Computed values

* CdNiPCl (I-4m2): r2SCAN (remark: doubtful: it includes the strain energy of another functional's geometry) formation energy per atom -0.1 eV/atom
* AlNi (Pnma, no. 62): PW91 formation energy per atom -0.6 eV/atom [experimental value: AlNi (β, Pm-3m): formation enthalpy -118.5 kJ/mol]
* LiAgH2O2 (Pm, no. 6): PBEsol formation energy per atom -1.0 eV/atom
* Al2In (Immm, no. 71): PBE formation energy per atom 0.2 eV/atom
* In2Cu (R3m, no. 160): SevenNet-0 (machine-learned potential) formation energy per atom 0.1 eV/atom
* Al4P2AsSb (Pmm2, no. 25): r2SCAN formation energy per atom -0.5 eV/atom
* KBiNb2O6 (Amm2): PBEsol formation energy per atom -2.2 eV/atom
* HgPI (R3m, no. 160): MACE-MPA-0 (machine-learned potential) (remark: doubtful: it includes the strain energy of another functional's geometry) formation energy per atom 0.1 eV/atom